DFT results

r2SCAN meta-GGA gives Al substituting for Sn (6-fold site) in CuCo2Sn2 (Pmma) (25% Al) a density of states within about 0.4 eV of the Fermi level of 0.566 states/eV per atom, a spin polarisation near the Fermi level of -24.31 %, a net spin moment of the cell of 3.121 μB and a largest spin moment on one atom of 0.935 μB.
WC predicts that a (110)-oriented L21 ScPd2In surface (film 4.6 angstroms in thickness) has a work function of 3.68 eV.
r²SCAN+SOC gives a (110)-oriented MnCu2Al Heusler alloy surface (film 4.1 angstroms in thickness) (remark: doubtful) a work function of 4.55 eV.
r²SCAN+rVV10 predicts that the (11-20) surface of ScZrPSe (R3m) (5.5 Å film) has a surface energy of 1.54 J/m2.
BLYP predicts that a neutral Y-on-Bi antisite in YBiO2F2 (P-4m2) (24-atom cell, from the pure elements) (remark: doubtful: it includes the strain energy of another functional's geometry) has a defect formation energy of -7.24 eV.
TM predicts that the point defect Se_I in Cs2CaCl2I2 (I4/mmm) (1 out of 10) (remark: doubtful: it includes the strain energy of another functional's geometry) has a substitution energy of 2.57 eV.
r2SCAN meta-GGA predicts that the point defect O_i^0 in GdNiBi (F-43m) (24 atoms per supercell, pure elements as reference) (remark: doubtful: it includes the strain energy of another functional's geometry) has a defect formation energy of -1.55 eV.
r²SCAN+SOC gives the point defect Hf_Cu^0 in Hf4CuZn3 (P4/mmm) (32 atoms per supercell, pure elements as reference) (remark: doubtful: it includes the strain energy of another functional's geometry) a defect formation energy of 1.21 eV.
HSE06 hybrid DFT predicts that the point defect Hf_Ba in Ba2LaTaO6 (R-3) (1 out of 8) (remark: doubtful: it includes the strain energy of another functional's geometry) has a substitution energy of 3.54 eV.
r²SCAN+SOC predicts that the point defect Sb_As (next to 4 Y and 2 Zr) in Y3ZrAs4 (Cmmm) (1 out of 16) has a density of states within about 0.4 eV of the Fermi level of 0.254 states/eV per atom.
PET-OMat-S (machine-learned potential) predicts that a (101)-oriented CoAuSn4 surface (P4/mmm) (film 3.7 angstroms in thickness) has a surface energy of 0.49 J/m2.
r2SCAN meta-GGA gives Al substituting for B in BaSb2B2O7 (R32) (1 in 6) a lattice constant a of 5.154 Å, a lattice constant c of 22.34 Å, a mean distance from the doped site to its 4 nearest neighbours of 1.742 Å and a change in volume per atom of 3.531 %.
SevenNet-l3i5 (machine-learned potential) gives a (100)-oriented Y5AuSe4 surface (I4/m) (film 9.0 angstroms in thickness) a surface energy of 0.61 J/m2.
DFT (PBEsol) predicts that a (010)-oriented Mo3Ag surface (Cmmm) (film 8.7 angstroms in thickness) has a work function of 4.63 eV.
DFT (PBEsol) gives a (010)-oriented CuCdAlTe3 surface (Cm) (film 8.7 angstroms in thickness) a calculated smallest direct gap of 1.022 eV.
DFT (PBEsol) predicts that Zr15C10N2O3 (P-1) (far configuration) has a density of states within about 0.4 eV of the Fermi level of 0.297 states/eV per atom.
r²SCAN+D3(BJ)-ATM gives RbLiPdF6 (P312) an energy of formation of -2.30 eV/atom.
PET-OMAD-S (machine-learned potential) predicts that a (11-20)-oriented CaMgAu2 surface (R-3m) (film 11.6 angstroms in thickness) has a surface energy of 0.83 J/m2.
r²SCAN+rVV10 gives Hf2Mn3Fe (P63/mmc) a density of states within about 0.4 eV of the Fermi level of 0.859 states/eV per atom, a spin polarisation near the Fermi level of -38.91 % and a largest spin moment on one atom of 3.189 μB.
SCAN+rVV10 gives a (001)-oriented Ta2MoO6 surface (P42/mnm) (film 12.8 angstroms in thickness) (remark: doubtful: it includes the strain energy of another functional's geometry) a surface energy of 2.62 J/m2.
mBEEF predicts that the point defect V_Ti^0 (site 1 of 3) in LiTi3O6 (R3) (supercell of 40 atoms) has a net spin moment of the cell of 0.000 μB and a largest spin moment on one atom of 0.002 μB.
HSE06+D3(BJ) gives ZrSnSe3Te (Cc) a calculated band gap of 0.45 eV.
DFT-LDA predicts that the point defect Cl_O in delafossite PtCoO2 (1 out of 14) has a density of states within about 0.4 eV of the Fermi level of 0.430 states/eV per atom.
DFT (PBEsol) predicts that V2IrTe6 (C2/m) has a net moment of 0.33 μB/atom.